BaMo3Se3 (P6_3/m) | optPBE-vdW | volume: 23.0 Å³ per atom
Ti3CuZn2 (P4/mmm), (110) surface, 5.9 Å thick layer | N12 | calculated band gap: 0.00 eV
Mg2GeSiO6 (P21/c), (010) surface, 5.0 Å film | HISS | calculated band gap: 5.41 eV
Sn5Pb3Se8 (Cm) | HSE06 hybrid DFT | calculated band gap: 1.01 eV
Sc4BiSb2 (I-42d), neutral interstitial hydrogen atom, supercell of 28 atoms | r2SCAN meta-GGA | density of states within about 0.4 eV of the Fermi level: 0.877 states/eV per atom
Au5AgGa2 (I4/mcm), neutral gold vacancy (6-fold site), supercell of 32 atoms | r2SCAN meta-GGA | mean outward shift of the defect site's first shell of neighbours: -0.119 Å | largest shift of a host atom: 0.135 Å
Pb4TeSO10 (Cm) | HSE06 hybrid DFT (remark: doubtful: it includes the strain energy of another functional's geometry) | energy of mixing from Pb2SO5 and Pb2TeO5 in the C2/m structure: 12.76 meV/atom
Cu4Zn3Al2 (P-3m1), (10-10) surface, 7.2 Å film | PET-OMat-S (machine-learned potential) (remark: doubtful: the cells may differ in a second way, such as a distortion that only some of them made, so their differences needn't come from the stated change) | surface energy: 0.95 J/m²